RbCe2Cl6 (C2/c) by HSE06 => computed VBM–CBM gap 0.92 eV
Ba3CaGa4 (C2/m) by r2SCAN => smallest gallium–gallium separation d_min 2.51 Å, dNN(Ca–Ga) 2.97 Å, dNN(Ba–Ga) 3.50 Å
IrCo (#62) by r2SCAN => Vzz at the Co nucleus 0.64 ×10²¹ V/m², EFG asymmetry (Co) 0.46, magnitude of the Co quadrupole coupling constant 6.46 MHz, highest-frequency Co NQR line 1.35 MHz
Au5Mg3 (#65) by r2SCAN => L* value 92, CIELAB a* -2, b* coordinate in CIELAB colour space 4, CIELAB chroma 5
GaNi6Ca12 (#204) by r2SCAN => average Bader charge of Ca 1.17 e, average Bader charge of Ni -1.76 e, average Bader charge of Ga -2.59 e
YInB2O6 (#148) by r2SCAN shifted to the HSE06 gap => RI at 589 nm (polarization ⊥ c) 1.81, nc(589 nm) 1.74
Ti13Ni2 (P-1) by r2SCAN => heat of formation -0.07 eV per atom
ScNi5Zn7 (Imm2) by r2SCAN => absorption cross section per unit volume of a small sphere in water from 400 to 700 nm 17 μm²/μm³, absorption cross section per unit volume of a small sphere in water from 700 to 1350 nm 4.5 μm²/μm³
PuKCl5 (#15) by r2SCAN+U => plutonium site moment 3.83 μB
Cu6Ba2As3 (#189) by r2SCAN => absorption cross section per unit volume of a small sphere in water from 400 to 700 nm 16 μm²/μm³, absorption cross section per unit volume of a small sphere in water from 700 to 1350 nm 4.1 μm²/μm³
La2MnIr4Ge3 (P-4m2) by r2SCAN => bare plasma frequency ωpl 2.17 eV, rms band velocity at the Fermi level 2.29 ×10⁵ m/s, ρλ 29.3 ×10⁻¹⁶ Ω m², lowest plasma frequency ωp 1.58 eV, maximum plasma energy ħω_p 2.41 eV, ρλ along the most favorable axis 25.3 ×10⁻¹⁶ Ω m²
NiPdB2O6 (#148) by r2SCAN+U => electron DOS effective mass 13 m_e, effective density of states for electrons at T = 300 K 1.2e+21 per cm³, energy separation to the next conduction band of the same spin 0.00 eV, effective mass (holes) 2.8 m_e, density of states effective mass of holes 10 m_e, VB effective density of states at 300 K 7.9e+20 per cm³
Ti5Co3 (P4/mmm) by r2SCAN => average volume of titanium atoms by Bader partitioning 11.9 Å3, average volume of cobalt atoms by Bader partitioning 17.5 Å3
C14H15Cl2NS (#2) by r2SCAN => r2SCAN gap without SOC 3.59 eV
Co3Si4 (#62) by r2SCAN => bare plasma frequency ωpl 3.07 eV, rms band velocity at the Fermi level 5.52 ×10⁵ m/s, ρλ 29.2 ×10⁻¹⁶ Ω m², lowest plasma frequency ωp 1.88 eV, maximum plasma energy ħω_p 4.22 eV, ρλ along the most favorable axis 15.4 ×10⁻¹⁶ Ω m²
Gd3Al4CmO12 (#6) by HSE06 => computed Eg (with SOC) 5.60 eV
Mg2Sr2Ba (#63) by r2SCAN => Vzz at the Ba nucleus 2.16 ×10²¹ V/m², EFG asymmetry (Ba) 0.95, magnitude of the Ba quadrupole coupling constant 12.3 MHz, highest-frequency Ba NQR line 7.03 MHz
Ga2Ac2S (#166) by r2SCAN+rVV10 => occupation n_6d per Ac atom 2.1, occupation n_5f per Ac atom 0.3, DOS-weighted average of E − EF over occupied Ac 5f states -3.13 eV, occupation n_4s per Ga atom 1.0, DOS-weighted average of E − EF over occupied Ga 4s states -6.64 eV, occupation n_4p per Ga atom 2.2
Zr2N2Te (#164) by r2SCAN => 11 component of the elastic stiffness tensor in Voigt notation 238 GPa, 12 component of the elastic stiffness tensor in Voigt notation 116 GPa, 13 component of the elastic stiffness tensor in Voigt notation 81.9 GPa, 33 component of the elastic stiffness tensor in Voigt notation 230 GPa, 44 component of the elastic stiffness tensor in Voigt notation 80.9 GPa, 14 component of the elastic stiffness tensor in Voigt notation -1.6 GPa
Rh2ScB3 (#63) by r2SCAN => average interband dielectric loss factor ε″ over the 800–2500 nm band 25
IrSr2P (#11) by r2SCAN+rVV10 => occupation n_5d per Ir atom 8.6, DOS-weighted average of E − EF over occupied Ir 5d states -2.47 eV, occupation n_3p per P atom 4.3, DOS-weighted average of E − EF over occupied P 3p states -3.62 eV
Sc2AgSn4 (I4/mmm) by r2SCAN => average volume per atom 23.9 Å3/atom
C26H34N4O10 (#2) by r2SCAN+rVV10 shifted to the HSE06 gap => long-wavelength refractive index 1.76, ion-clamped dielectric constant 3.08, index of refraction at 589 nm 1.81, Δn(λ → ∞) 0.307, Δn at 589 nm 0.372, Abbe number 17
Pu3ZnK4O12 (#229) by r2SCAN+U => average Bader charge of K 0.86 e, average Bader charge of Zn 1.41 e, average Bader charge of Pu 2.68 e, average Bader charge of O -1.07 e